{"formula": "Si₃₂P₄O₇₄ model of phosphosilicate glass with one phosphorus atom per eight silicon atoms", "case": "reaction Si-O + NH3 → Si-NH2 + H-O of one molecule with one Si-O bond, at one 1.63 Å bond picked for a low transition state and for a low product, with the attacked Si bonded to 4 O, and the leaving O to 1 P and 1 Si at an angle of 155° to the bond", "xc": "r2SCAN+rVV10", "remark": "not checked against measurements; the glass is a bond-switching model", "reactant complex energy with respect to the isolated molecule and the empty glass [eV]": -0.74}
{"formula": "hydrogenated amorphous silicon carbide (SiC:H) with 42% H (modelled as Si40C44H60)", "case": "reaction Si-H + HF → Si-F + H2 of one molecule with one Si-H bond, at one 1.51 Å bond picked as typical, with the attacked Si bonded to 1 H and 3 C, and the leaving H to 1 Si", "xc": "rev-vdW-DF2 on r2SCAN+rVV10 geometries", "remark": "not checked against measurements; the glass is a bond-switching model", "reactant complex energy with respect to the isolated molecule and the empty glass [eV]": -0.30}
{"formula": "low-density a-SiO₂", "case": "reaction Si-O + HF → Si-F + H-O of one molecule with one Si-O bond, for one representative 1.62 Å Si–O bond, attacked Si coordinated by 4 O, leaving O by 2 Si, Si–O–Si angle 129°", "xc": "PBE0-D3(BJ) on r2SCAN+rVV10 geometries", "remark": "not checked against measurements; the glass is a bond-switching model", "reactant complex energy with respect to the isolated molecule and the empty glass [eV]": -0.38}
{"formula": "B- and P-doped silica glass with B:P:Si = 3:2:14 (simulated as Si₂₈B₆P₄O₇₅)", "case": "reaction Si-O + HF → Si-F + H-O of one molecule with one Si-O bond, for one representative 1.61 Å Si–O bond, attacked Si coordinated by 4 O, leaving O by 2 Si, Si–O–Si angle 150°", "xc": "PBE0-D3(BJ) on r2SCAN+rVV10 geometries", "remark": "not checked against measurements; the glass is a bond-switching model", "reactant complex energy with respect to the isolated molecule and the empty glass [eV]": -0.36}
{"formula": "amorphous Si₂₈B₂₄N₅₄C₈H₁₀ cell representing SiBCN with 8 at.% H", "case": "reaction B-C + H2 → B-H + H-C of one molecule with one B-C bond, at one representative 1.55 Å B–C bond, attacked B coordinated by 2 N and 1 C, leaving C by 2 B and 2 Si at 99°, 111° and 118° to that bond", "xc": "r2SCAN on r2SCAN+rVV10 geometries", "remark": "not checked against measurements; the glass is a bond-switching model; this glass's gap and easiest reactions may be those of defects", "reactant complex energy with respect to the isolated molecule and the empty glass [eV]": -0.01}
{"formula": "porous OSG (SiCOH) with CH3/Si = 2/3 (Si₂₇C₁₈O₄₅H₅₄ cell)", "case": "reaction Si-CH3 + H2 → Si-H + CH4 of one molecule with one Si-CH3 bond, one site picked for a low-lying product, d(Si–C) = 1.83 Å, attacked Si bound to 3 O + 1 C, leaving C to 3 H + 1 Si, ∠Si–C–X = 110°, 110°, 111°", "xc": "rev-vdW-DF2 on r2SCAN+rVV10 geometries", "remark": "not checked against measurements; the glass is a bond-switching model", "reactant complex energy with respect to the isolated molecule and the empty glass [eV]": 0.35}
{"formula": "amorphous Si₄₀O₄₀N₁₈C₁₀H₁₄ cell representing SiOCN with 11 at.% H", "case": "reaction Si-N + HCl → Si-Cl + H-N of one molecule with one Si-N bond, a single 1.81 Å bond taken as typical, Si under attack has 2 Si–O and 2 Si–N bonds, leaving N bridges 3 Si with angles of 106° and 127° to the attacked bond", "xc": "rev-vdW-DF2 on r2SCAN+rVV10 geometries", "remark": "not checked against measurements; the glass is a bond-switching model", "reactant complex energy with respect to the isolated molecule and the empty glass [eV]": -0.01}
{"formula": "Si₃₀C₁₀O₅₅H₃₀ supercell representing OSG (SiCOH) with 1 terminal methyl per 3 Si", "case": "reaction Si-O + H2O → Si-OH + H-O of one molecule with one Si-O bond, for one representative 1.6 Å Si–O bond, attacked Si coordinated by 4 O, leaving O by 2 Si, Si–O–Si angle 164°", "xc": "rev-vdW-DF2 on r2SCAN+rVV10 geometries", "remark": "not checked against measurements; the glass is a bond-switching model", "reactant complex energy with respect to the isolated molecule and the empty glass [eV]": -0.32}
{"formula": "a-HfAl₂O₅", "case": "reaction Al-O + H2O → Al-OH + H-O of one molecule with one Al-O bond, one scissile bond (1.71 Å, chosen for a low TS), attacked Al center bound to 4 O, leaving-group O to 2 Al and 1 Hf at 123° and 128° to the scissile bond", "xc": "rev-vdW-DF2 on r2SCAN+rVV10 geometries", "remark": "not checked against measurements; a learned potential made the glass; other bonds change too; the search is unsure in glasses with a metal", "reactant complex energy with respect to the isolated molecule and the empty glass [eV]": -0.31}
{"formula": "a-Al₂SiO₅", "case": "reaction Si-O + HF → Si-F + H-O of one molecule with one Si-O bond, attack on Si with 4 O ligands, at one bond of length 1.57 Å selected for a low TS, leaving O attached to 1 Si and 1 Al at 121° relative to the bond", "xc": "PBE0-D3(BJ) on r2SCAN+rVV10 geometries", "remark": "not checked against measurements; a learned potential made the glass; other bonds change too; the search is unsure in glasses with a metal", "reactant complex energy with respect to the isolated molecule and the empty glass [eV]": -0.20}
{"formula": "a-SiCN:H (39 at.% H, Si₃₆N₂₂C₂₈H₅₄)", "case": "reaction Si-N + H2S → Si-SH + H-N of one molecule with one Si-N bond, one representative 1.81 Å bond forming Si–N–Si angles of 109° and 123°, with 1 H, 1 N and 2 C ligands on the attacked Si and 3 Si on the leaving N", "xc": "r2SCAN on r2SCAN+rVV10 geometries", "remark": "not checked against measurements; the glass is a bond-switching model; includes a lasting rearrangement of the glass", "reactant complex energy with respect to the isolated molecule and the empty glass [eV]": 0.33}
{"formula": "amorphous Y2Si2O7", "case": "reaction Si-O + H2O → Si-OH + H-O of one molecule with one Si-O bond, at one 1.64 Å bond picked as typical, with the attacked Si bonded to 4 O, and the leaving O to 1 Si and 2 Y at angles of 97° and 124° to the bond", "xc": "rev-vdW-DF2 on r2SCAN+rVV10 geometries", "remark": "not checked against measurements; a learned potential made the glass; other bonds change too; the search is unsure in glasses with a metal", "reactant complex energy with respect to the isolated molecule and the empty glass [eV]": 0.17}
{"formula": "sp²-hybridized amorphous BN", "case": "reaction B-N + NH3 → B-NH2 + H-N of one molecule with one B-N bond, scission of a representative 1.5 Å bond, with 3 N around the attacked boron and 3 B around the leaving nitrogen, whose other bonds lie 114° and 115° from it", "xc": "PBE0-D3(BJ) on r2SCAN+rVV10 geometries", "remark": "not checked against measurements; the glass is a bond-switching model; other bonds change too", "reactant complex energy with respect to the isolated molecule and the empty glass [eV]": 0.16}
{"formula": "amorphous Si2N2O", "case": "reaction Si-O + HF → Si-F + H-O of one molecule with one Si-O bond, at one 1.64 Å bond picked as typical, with the attacked Si bonded to 1 O and 3 N, and the leaving O to 2 Si at an angle of 114° to the bond", "xc": "rev-vdW-DF2 on r2SCAN+rVV10 geometries", "remark": "not checked against measurements; a learned potential made the glass", "reactant complex energy with respect to the isolated molecule and the empty glass [eV]": 0.02}
{"formula": "amorphous SiOC (9 at.% C, no H, modeled as Si₄₂C₁₀O₆₄)", "case": "reaction Si-O + H2 → Si-H + H-O of one molecule with one Si-O bond, for one representative 1.61 Å Si–O bond, attacked Si coordinated by 4 O, leaving O by 2 Si, Si–O–Si angle 121°", "xc": "r2SCAN on r2SCAN+rVV10 geometries", "remark": "not checked against measurements; the glass is a bond-switching model", "reactant complex energy with respect to the isolated molecule and the empty glass [eV]": -0.04}
{"formula": "fluorosilicate glass (SiOF) with 7% F (modelled as Si36F8O68)", "case": "reaction Si-O + H2 → Si-H + H-O of one molecule with one Si-O bond, at one 1.62 Å bond picked as typical, with the attacked Si bonded to 4 O, and the leaving O to 2 Si at an angle of 142° to the bond", "xc": "PBE0-D3(BJ) on r2SCAN+rVV10 geometries", "remark": "not checked against measurements; the glass is a bond-switching model", "reactant complex energy with respect to the isolated molecule and the empty glass [eV]": -0.15}
{"formula": "SiN:H (amorphous, H content 20 at.%, model Si₄₄N₆₂H₂₆)", "case": "reaction Si-H + HBr → Si-Br + H2 of one molecule with one Si-H bond, attack at Si with bonds of 1.48 Å to H and 1.74, 1.75 and 1.78 Å to N, leaving H attached to 1 Si, at one 1.48 Å bond selected for a low-energy TS", "xc": "r2SCAN+rVV10", "remark": "not checked against measurements; the glass is a bond-switching model", "reactant complex energy with respect to the isolated molecule and the empty glass [eV]": -0.72}
{"formula": "non-crystalline SiOₓ of composition x = 1.5 (Si₄₄O₆₆ cell)", "case": "reaction Si-Si + NH3 → Si-NH2 + H-Si of one molecule with one Si-Si bond, one 2.42 Å bond screened for low saddle-point energy, nearest neighbours 2 O plus 2 Si for the attacked Si and 2 O plus 2 Si for the leaving Si, whose remaining bonds lie 101°, 105° and 125° from this one", "xc": "rev-vdW-DF2 on r2SCAN+rVV10 geometries", "remark": "not checked against measurements; the glass is a bond-switching model; other bonds change too", "reactant complex energy with respect to the isolated molecule and the empty glass [eV]": -0.20}
{"formula": "amorphous Ta3N5", "case": "reaction Ta-N + H2O → Ta-OH + H-N of one molecule with one Ta-N bond, at one 1.93 Å bond picked for a low transition state and for a low product, with the attacked Ta bonded to 6 N, and the leaving N to 2 Ta at an angle of 145° to the bond", "xc": "r2SCAN on r2SCAN+rVV10 geometries", "remark": "not checked against measurements; a learned potential made the glass; other bonds change too; the search is unsure in glasses with a metal", "reactant complex energy with respect to the isolated molecule and the empty glass [eV]": -0.19}
{"formula": "organosilicate glass (SiCOH) with 25% of the bridging O atoms replaced by CH₂ (Si₃₂C₁₆O₄₈H₃₂ supercell)", "case": "reaction Si-O + H2 → Si-H + H-O of one molecule with one Si-O bond, for one representative 1.63 Å Si–O bond, attacked Si coordinated by 4 O, leaving O by 2 Si, Si–O–Si angle 144°", "xc": "r2SCAN on r2SCAN+rVV10 geometries", "remark": "not checked against measurements; the glass is a bond-switching model", "reactant complex energy with respect to the isolated molecule and the empty glass [eV]": -0.03}
{"formula": "a-Ta₂O₅", "case": "reaction Ta-O + H2O → Ta-OH + H-O of one molecule with one Ta-O bond, scission of a representative 2.07 Å bond, with 6 O around the attacked tantalum and 3 Ta around the leaving oxygen, whose other bonds lie 106° and 106° from it", "xc": "PBE0-D3(BJ) on r2SCAN+rVV10 geometries", "remark": "not checked against measurements; a learned potential made the glass; other bonds change too; the search is unsure in glasses with a metal", "reactant complex energy with respect to the isolated molecule and the empty glass [eV]": 0.24}
{"formula": "hydrogenated silicon-rich silicon nitride (SRN, a-SiN:H, H atomic fraction 13%) represented by Si₅₂N₅₆H₁₆", "case": "reaction Si-N + HF → Si-F + H-N of one molecule with one Si-N bond, a single 1.75 Å bond taken as typical, Si under attack has 1 Si–H and 3 Si–N bonds, leaving N bridges 3 Si with angles of 108° and 125° to the attacked bond", "xc": "rev-vdW-DF2 on r2SCAN+rVV10 geometries", "remark": "not checked against measurements; the glass is a bond-switching model", "reactant complex energy with respect to the isolated molecule and the empty glass [eV]": -0.49}
{"formula": "hydrogenated amorphous silicon, with 10% H (modelled as H12Si108)", "case": "reaction Si-Si + HF → Si-F + H-Si of one molecule with one Si-Si bond, at one 2.37 Å bond picked as typical, with the attacked Si bonded to 4 Si, and the leaving Si to 4 Si at angles of 90°, 96° and 116° to the bond", "xc": "PBE0-D3(BJ) on r2SCAN+rVV10 geometries", "remark": "not checked against measurements; a learned potential made the glass; some cells of the glass have a lower form", "reactant complex energy with respect to the isolated molecule and the empty glass [eV]": 0.99}
{"formula": "a-MgSiO₃", "case": "reaction Mg-O + H2O → Mg-OH + H-O of one molecule with one Mg-O bond, at one 1.97 Å bond picked for a low transition state and for a low product, with the attacked Mg bonded to 4 O, and the leaving O to 1 Si and 2 Mg at angles of 91° and 141° to the bond", "xc": "r2SCAN+rVV10", "remark": "not checked against measurements; a learned potential made the glass; other bonds change too; the search is unsure in glasses with a metal", "reactant complex energy with respect to the isolated molecule and the empty glass [eV]": -1.58}